{"formula": "alpha-quartz SiO2", "case": "interstitial B (B_i), net spin moment: 0 μB for charge +1, 1 μB for charge 0, metastable defect configuration for charge 0", "xc": "DD-r2SCAN", "remark": "one charge is never the lowest (negative U)", "configuration coordinate displacement ΔQ for the +1/0 transition [amu^½ Å]": 5.40, "maximum ionic displacement between the +1 and 0 charge states [Å]": 0.40}
{"formula": "diamond-cubic Ge", "sg": "Fd-3m", "case": "vacancy of Ge next to interstitial O, net spin 1 μB at charge -1 and 0 μB at charge -2", "xc": "HSE06", "configuration coordinate displacement ΔQ for the -1/-2 transition [amu^½ Å]": 2.76, "maximum ionic displacement between the -1 and -2 charge states [Å]": 0.14}
{"formula": "near-interface H interstitial in Si3N4/Si(001)", "case": "site in a-Si3N4 at 1.5 Å from interface no. 2, bound to 1 N in the +1 state and to 1 Si in the -1 state", "xc": "HSE06", "remark": "one site in one model; one charge is only metastable; its depth differs with its charge; this method missed its lab check; includes rebonding", "configuration coordinate displacement ΔQ for the +1/-1 transition [amu^½ Å]": 11.4}
{"formula": "monoclinic HfO2", "sg": "P21/c", "case": "Si on Hf's site next to W on Hf's site, net spin 1 μB at charge +1 and 2 μB at charge 0, in a metastable form at charge +1", "xc": "r²SCAN", "configuration coordinate displacement ΔQ for the +1/0 transition [amu^½ Å]": 1.70, "maximum ionic displacement between the +1 and 0 charge states [Å]": 0.11}